{"compound": "GaB2As3", "space_group": "Imm2, no. 44", "system": "+0.5% biaxial strain in the (001) plane", "method": "PET-OMat-S (machine-learned potential)", "energy relative to the unstrained cell [meV/atom]": 0.525, "mean in-plane stress, positive in tension [GPa]": 0.965}
{"compound": "ordered Zr0.5Ti0.5SnS4", "system": "ultrathin sheet, +0.75% biaxial strain in its plane", "method": "PET-OMat-S (machine-learned potential)", "energy relative to the unstrained cell [meV/atom]": 1.043, "mean in-plane stress, positive in tension [N/m]": 0.569}